## Mg3Hg12FeSe16 (I-43m, No. 217)
r²SCAN+rVV10 results
formation energy: -0.45 eV atom⁻¹

## Tl3Mo10O30 (C2/m, No. 12)
DFT-r2SCAN results
formation energy: -2.00 eV atom⁻¹

## Hf32O (Pm-3m, No. 221), NSP calculation
DFT-r2SCAN results
formation energy: -0.10 eV atom⁻¹

## KYSiS4 (P2_1, No. 4)
DFT-HSE06 results
formation energy: -1.58 eV atom⁻¹

## InHf4N3 (P6_3/mmc, No. 194)
DFT-r2SCAN results
formation energy: -1.52 eV atom⁻¹

## Ca2CdP2 (Cmc2_1, No. 36)
HSE06+D3 results
formation energy: -1.07 eV atom⁻¹

## spinel zinc aluminum selenide
r²SCAN+rVV10 results
formation energy: -0.95 eV atom⁻¹

## Pd6Au3Pb (P2_1/m, No. 11)
DFT-r2SCAN results
formation energy: -0.16 eV atom⁻¹